Q: What does r2SCAN+D3(BJ) give for a 2D sheet of Bi5SbS2Te7 [Cm] (2-layer stack)?
A: The conduction band minimum below the vacuum level is 4.5 eV.

Task: estimate the DFT-r2SCAN result for Cd2ZnS3 (10-10) [P63mc] (10.4 Å thin film).
Answer: conduction band minimum below the vacuum level 4.1 eV

Q: What does rev-vdW-DF2 give for a 2D sheet of SiSb2Te4 [R-3m] (2-layer stack)?
A: The conduction band minimum below the vacuum level is 4.3 eV.

Task: estimate the DFT (LDA) result for CdHg2Zn2Se5 (100) [Imm2] (8.3 Å thin film).
Answer: conduction band minimum below the vacuum level 4.6 eV